Calculated properties

At the PBEsol level, HfTaTi2N4 [I4/mmm] (remark: without LO-TO splitting) shows a highest-frequency Γ mode without LO–TO splitting of 634 1/cm. According to r2SCAN, Mg2BaSeS2 [Immm, No. 71] (+1.5% [001] uniaxial strain) (remark: without LO-TO splitting) has a highest-frequency Γ mode without LO–TO splitting of 295 1/cm. According to WC, Cu3Ta [Pm-3m, No. 221] (remark: without LO-TO splitting) has a highest-frequency Γ mode without LO–TO splitting of 185 1/cm. According to PBEsol, TiGe [P213] (remark: without LO-TO splitting) has a highest-frequency Γ mode without LO–TO splitting of 300 1/cm.